At the r2SCAN level, CaRh2Zn3 in P6/mmm shows a plasma frequency of 3.10 eV, a rms Fermi velocity of 4.28 ×10⁵ m/s, a resistivity times mean free path of 23.8 ×10⁻¹⁶ Ω m², a lowest plasma frequency of 2.65 eV, a highest plasma frequency of 3.86 eV and a resistivity times mean free path along best axis of 18.3 ×10⁻¹⁶ Ω m². According to r2SCAN, Sc2Pt4GaAl in Amm2 has a plasma frequency of 4.29 eV, a rms Fermi velocity of 4.85 ×10⁵ m/s, a resistivity times mean free path of 14.2 ×10⁻¹⁶ Ω m², a lowest plasma frequency of 3.26 eV, a highest plasma frequency of 4.75 eV and a resistivity times mean free path along best axis of 11.1 ×10⁻¹⁶ Ω m². At the r2SCAN level, Ba2IrO12Pt3 in #12 shows a plasma frequency of 1.36 eV, a rms Fermi velocity of 1.93 ×10⁵ m/s, a resistivity times mean free path of 56.4 ×10⁻¹⁶ Ω m², a lowest plasma frequency of 0.61 eV, a highest plasma frequency of 1.85 eV and a resistivity times mean free path along best axis of 33.1 ×10⁻¹⁶ Ω m². According to r2SCAN, BaCuMg2S4 in #63 has a plasma frequency of 1.74 eV, a rms Fermi velocity of 2.12 ×10⁵ m/s, a resistivity times mean free path of 36.3 ×10⁻¹⁶ Ω m², a lowest plasma frequency of 0.83 eV, a highest plasma frequency of 2.49 eV and a resistivity times mean free path along best axis of 18.0 ×10⁻¹⁶ Ω m². According to r2SCAN, Ba2O12Pt3Ru in #166 has a plasma frequency of 1.44 eV, a rms Fermi velocity of 1.77 ×10⁵ m/s, a resistivity times mean free path of 44.8 ×10⁻¹⁶ Ω m², a lowest plasma frequency of 1.39 eV, a highest plasma frequency of 1.52 eV and a resistivity times mean free path along best axis of 44.0 ×10⁻¹⁶ Ω m². At the r2SCAN level, BaCa2Ga2 in #139 shows a plasma frequency of 2.57 eV, a rms Fermi velocity of 3.09 ×10⁵ m/s, a resistivity times mean free path of 25.0 ×10⁻¹⁶ Ω m², a lowest plasma frequency of 2.22 eV, a highest plasma frequency of 3.16 eV and a resistivity times mean free path along best axis of 17.0 ×10⁻¹⁶ Ω m². At the r2SCAN level, CuLaMg3 in #11 shows a plasma frequency of 3.05 eV, a rms Fermi velocity of 4.06 ×10⁵ m/s, a resistivity times mean free path of 23.1 ×10⁻¹⁶ Ω m², a lowest plasma frequency of 2.65 eV, a highest plasma frequency of 3.27 eV and a resistivity times mean free path along best axis of 20.8 ×10⁻¹⁶ Ω m². At the r2SCAN level, FePSc in #189 shows a plasma frequency of 2.28 eV, a rms Fermi velocity of 2.77 ×10⁵ m/s, a resistivity times mean free path of 28.9 ×10⁻¹⁶ Ω m², a lowest plasma frequency of 1.51 eV, a highest plasma frequency of 3.31 eV and a resistivity times mean free path along best axis of 14.5 ×10⁻¹⁶ Ω m². At the r2SCAN level, AlIrTa in #107 shows a plasma frequency of 4.66 eV, a rms Fermi velocity of 4.75 ×10⁵ m/s, a resistivity times mean free path of 11.5 ×10⁻¹⁶ Ω m², a lowest plasma frequency of 4.26 eV, a highest plasma frequency of 5.38 eV and a resistivity times mean free path along best axis of 10.2 ×10⁻¹⁶ Ω m². At the r2SCAN level, AgBa4Ga3 in #25 shows a plasma frequency of 2.39 eV, a rms Fermi velocity of 2.89 ×10⁵ m/s, a resistivity times mean free path of 26.8 ×10⁻¹⁶ Ω m², a lowest plasma frequency of 1.37 eV, a highest plasma frequency of 3.26 eV and a resistivity times mean free path along best axis of 15.3 ×10⁻¹⁶ Ω m². At the r2SCAN level, PdRh4Sn3Sr2 in #115 shows a plasma frequency of 2.42 eV, a rms Fermi velocity of 3.53 ×10⁵ m/s, a resistivity times mean free path of 33.9 ×10⁻¹⁶ Ω m², a lowest plasma frequency of 1.53 eV, a highest plasma frequency of 2.77 eV and a resistivity times mean free path along best axis of 27.1 ×10⁻¹⁶ Ω m². According to r2SCAN, CoP2RuSr in #119 has a plasma frequency of 3.44 eV, a rms Fermi velocity of 4.82 ×10⁵ m/s, a resistivity times mean free path of 21.7 ×10⁻¹⁶ Ω m², a lowest plasma frequency of 2.04 eV, a highest plasma frequency of 3.96 eV and a resistivity times mean free path along best axis of 16.8 ×10⁻¹⁶ Ω m². At the r2SCAN+U level, Li3NiO8P2 in #12 shows a plasma frequency of 1.37 eV, a rms Fermi velocity of 1.95 ×10⁵ m/s, a resistivity times mean free path of 53.4 ×10⁻¹⁶ Ω m², a lowest plasma frequency of 0.60 eV, a highest plasma frequency of 1.74 eV and a resistivity times mean free path along best axis of 34.2 ×10⁻¹⁶ Ω m². According to r2SCAN, Mn3Sc2Si5 in #72 has a plasma frequency of 1.87 eV, a rms Fermi velocity of 2.97 ×10⁵ m/s, a resistivity times mean free path of 44.1 ×10⁻¹⁶ Ω m², a lowest plasma frequency of 1.12 eV, a highest plasma frequency of 2.32 eV and a resistivity times mean free path along best axis of 29.1 ×10⁻¹⁶ Ω m². According to r2SCAN, GaLa2Sc in #11 has a plasma frequency of 1.87 eV, a rms Fermi velocity of 2.33 ×10⁵ m/s, a resistivity times mean free path of 36.1 ×10⁻¹⁶ Ω m², a lowest plasma frequency of 1.42 eV, a highest plasma frequency of 2.08 eV and a resistivity times mean free path along best axis of 30.1 ×10⁻¹⁶ Ω m². At the r2SCAN level, Ga2MnNi9 in #123 shows a plasma frequency of 4.35 eV, a rms Fermi velocity of 3.77 ×10⁵ m/s, a resistivity times mean free path of 11.4 ×10⁻¹⁶ Ω m², a lowest plasma frequency of 4.05 eV, a highest plasma frequency of 4.50 eV and a resistivity times mean free path along best axis of 10.7 ×10⁻¹⁶ Ω m².